Calculated properties

fluorinated monoclinic HfO2(001), with 7.6 bridging F per nm², then modified (added HF: 5.7 per nm²), recoil ejection of H2O from the surface, kick along the outward normal to the group H2O as a whole, which has 1 O-Hf bond to the surface and whose O lies 0.31 Å below the highest atom, 1.06 nm² cell at 0 K
functional: r²SCAN molecular dynamics
remark: not checked against measurements; may be off, as the trajectory didn't conserve energy well
estimated outward kinetic energy of the ejected H$_{2}$O after a recoil of 1.552 eV: 0.05 eV